Crystal  Symmetry  Case  Functional  Result
IrO6YZr  Pca21  -  HSE06 hybrid DFT  cell volume per atom 12.3 A^3/atom
CaBiO(PO4)  P21/c  -  r²SCAN+rVV10  shear modulus 36 GPa; E-modulus 92 GPa
I3K2Na4P  P-3m1  -  r2SCAN meta-GGA  cell volume per atom 36.4 A^3/atom
MnSe3Zr  Fddd  -  r²SCAN+rVV10  cell volume per atom 23.5 A^3/atom
OZn3  Pmc21  -  r2SCAN meta-GGA  density ρ 6.60 g/cc; decomposition energy (negative if stable) 60 meV/atom; cohesive energy 2.57 eV per atom; D(EF) 0.14 per eV per atom
Co4Ni4Zn  I4/mmm  -  r2SCAN meta-GGA  cell volume per atom 10.9 A^3/atom
LaFe2Ge2  I4/mmm  (001) surface  r2SCAN meta-GGA  surface energy σ 1.33 J m-2
O4RuW  P-421m  -  r²SCAN+U  net magnetic moment μ 0.00 μ_B/atom